Simulation summary

[HSE06] ordered inverse spinel Zn2SnO4 (space group P4122), Ar interstitial (Ar_i) (remark: the carriers may be the host's own; a lower state may be missing; the guest may have taken a host atom's site; a further charge may be stable; this method missed its lab check): highest stable defect charge state = 2 e
[HSE06 + one-dimensional multiphonon theory] wurtzite GaN (space group P63mc), Sn on Ga's site next to interstitial H, net spin 0 μB at charge +2 and 1 μB at charge +1, in a metastable form at charge +2 (remark: one charge is never the lowest (negative U); the pair isn't bound at some charges; one vibration describes it poorly; from an extrapolated curve; other routes probably dominate; such values missed their lab check badly, and real capture can be far faster): electron capture cross-section σn at room temperature via direct multiphonon emission, defect charge q = +2 before capture = 4.7e-16 cm², electron capture cross-section σn at 150 K via direct multiphonon emission, defect charge q = +2 before capture = 2e-18 cm², electron capture cross-section σn at 450 K via direct multiphonon emission, defect charge q = +2 before capture = 4.1e-15 cm², electron capture coefficient Cn at room temperature by direct multiphonon capture, initial charge state +2 = 1.2e-08 cm³/s, apparent activation energy for thermally activated electron capture, from σn(T) near 300 K, capture at charge +2 = 0.17 eV
[rev-vdW-DF2] O/Ru(0001) at θ = 1/4 ML, hcp hollow sites, (2×2), band of the C-H stretch of CH2 bonded to C and two Ru (the higher in wavenumber of 2 such; one mode per cell) at the reacting site after the step ZnEt2 → ZnEt* + Et*, supercell cross-section 1.0 nm² (remark: such values missed their lab check in r2SCAN+rVV10; the product may have lower forms): harmonic frequency = 2943 cm⁻¹
[TASK] Zn_Hf near the a-HfO2/a-In3GaZn2O8 interface, 2.5 Å from interface 2 in a-HfO2, coordinated by 7 O (remark: one site in one model; shallow levels aren't counted; includes a wider rearrangement of the stack): lowest-formation-energy charge state with the Fermi level at the valence band edge of amorphous In3GaZn2O8 = 0.00 e, q at EF = E_CBM of amorphous In3GaZn2O8 = -2 e